## hexagonal Sn3NiHf5 [#193], (0001) slab, no spin
PBEsol results
remark: perhaps lowered by a distortion
γ_surf: 1.69 J/m2